Simulation summary

| compound | symmetry | system | functional | remark | result |
|---|---|---|---|---|---|
| Cd1 Mg2 O4 Zn1 | P3m1 | +3.6% (112̄0) biaxial strain | PET-OMat-S (machine-learned potential) | - | strain energy per atom 18.08 meV/atom; mean in-plane normal stress in the tension-positive convention 6.172 GPa |
| Ag2 Cu1 Ni3 Sn2 | Pmm2 | +2% (001) biaxial strain | MACE-MPA-0 (machine-learned potential) | doubtful: it relaxed to a cell whose proportions differ from the given one's by over 8% | strain energy per atom 0.775 meV/atom; mean in-plane normal stress in the tension-positive convention 0.371 GPa |
| Al1 As2 Ga2 Sb1 | Imm2 | [100] axis strained uniaxially by +1.5% | DFT-PBEsol | - | strain energy per atom 1.643 meV/atom; uniaxial stress (tension positive) 1.425 GPa |
| Pb2Sn2S3Se | R3m | +1.8% shear strain between [0001] and [1-100] | DFT (LDA) | - | strain energy per atom 1.425 meV/atom; τ_shear 0.947 GPa |
| Hf1 S1 Se1 | - | two-dimensional (2D) nanosheet, biaxial strain ε∥ = +1.6% | DFT-PBEsol | - | strain energy per atom 5.343 meV/atom; mean in-plane 2D stress (positive = tensile) 1.406 N/m |
| tetragonal GeO₂ | - | (001) in-plane biaxial strain of +2%, no out-of-plane cell relaxation | rigid-ion Morse (force field) | - | strain energy per atom 13.28 meV/atom; mean in-plane normal stress in the tension-positive convention 10.58 GPa |
| h-ScN | P6₃/mmc | [0001] axis strained uniaxially by -2% | WC | doubtful: it includes the strain energy of another functional's geometry | strain energy per atom 6.341 meV/atom |
| Sn4S5Se3 | - | sheet, +1% uniaxial strain in its plane, at right angles to a shortest lattice vector | PET-OMAD-S (machine-learned potential) | - | strain energy per atom 0.750 meV/atom; uniaxial membrane stress (negative in compression) 0.595 N/m |